Computed values

Task: estimate the rev-vdW-DF2 result for MoOBr3 surface species on a Mo5Si3(110) slab with silicon termination.
Answer: shortest bond from adsorbate Mo to surface Si 2.44 Å, shortest bond from adsorbate Mo to surface Mo 3.05 Å, shortest bond from adsorbate Br to surface Mo 2.60 Å, shortest bond from adsorbate O to surface Si 1.64 Å, longest Mo-Br bond length within the adsorbate 2.95 Å and Mo-O bond length within the adsorbate 2.03 Å